compound, system, method, effective coordination of N atoms, mean bond length around N [Å]
"Be+Zr co-substituted GaN in the zinc blende structure (cation site fractions: Be 8.33%, Zr 8.33%)", "relaxed lattice parameters and positions (zero stress), one Ga40Be4Zr4N48 SQS, no configurational averaging", r2SCAN+rVV10, 3.9, 1.942
"layered hexagonal AlN alloyed with Sr and Ti (12.5% and 12.5% of the cation sublattice, respectively), flat layers imposed", "relaxed lattice parameters and positions (zero stress), one Al36Sr6Ti6N48 SQS, no configurational averaging", r2SCAN+rVV10, 4.1, 1.975